DFT results

Q: What does optB86b-vdW give for a parallel bilayer of GaSe-type AlS on H-MoTe2 in AbA CaaC stacking (stacking notation starts at the bottom, capitals mark anions, common in-plane lattice imposed on the layers) (remark: not checked against measurements)?
A: The electrostatic potential step (vacuum above minus below) is 45.6 mV, the interlayer shear mode of rigid layers is 15.9 cm-1 and the interlayer breathing mode of rigid layers is 32.2 cm-1.

Q: What does LDA give for vacancy-compensated Mg-doped Pca2₁ ZrO₂, Mg on 3.12% of cation sites and vacancies on 1.56% of O sites ((001)-oriented film at +3% epitaxial strain, biaxial, one Zr₃₁MgO₆₃ special quasirandom structure, uniform switching through the t-phase) (remark: not checked against measurements; the tetragonal structure is no minimum here, so the path may pass by others)?
A: The energy of the reversed state relative to the start, with the dopants left in place is 7.1 meV per formula unit and the spontaneous polarization (half the charge switched along c) is 42.4 μC/cm².

Task: estimate the harmonic transition-state theory on RPBE//rev-vdW-DF2 result for the elementary step SiF₂CH₃* + * → SiFCH₃* + F* on NbSi₂(101̄2) with Si termination.
Answer: log10 of the forward rate constant in s⁻¹ (200 °C) 7.0, log10 of the forward rate constant in s⁻¹ (300 °C) 8.0, log10 of the forward rate constant in s⁻¹ (400 °C) 8.7 and log10 of the backward rate constant in s⁻¹ (300 °C, per site at unit coverages) 10.9

Task: estimate the dielectric-dependent range-separated hybrid r²SCAN result for Au adsorbed on free-standing single-layer h-BN (remark: the conduction band edge is a weakly bound state; such values missed their lab check).
Answer: transition level below conduction band (+1/0) 6.19 eV and transition level below conduction band (0/-1) 2.83 eV